Simulation summary

Task: estimate the DFT-HSE06 result for HfMn2Ni9 in #123 (-0.75% uniaxial strain parallel to [100]).
Answer: calculated energy band gap 0.00 eV

Task: estimate the HSEsol result for Ga2Ni2Se5 in #164.
Answer: calculated energy band gap 0.00 eV

In the lab, unstrained ZnTa2O6 (Pbcn) shows a band gap of 4.36 eV.
Q: What does DFT (LDA) give for trirutile zinc tantalate ((100) in-plane biaxial strain of +1.5%)?
A: The calculated energy band gap is 2.48 eV.

Q: What does PBEsol+SOC give for AlCo3 in #221 ((001) plane strained biaxially by +3%, remaining dimensions unchanged)?
A: The calculated energy band gap is 0.00 eV.